{"formula": "AlIn2GaO4F4", "sg": "Cm", "xc": "PBEsol", "average volume per atom [Å^3/atom]": 13.4}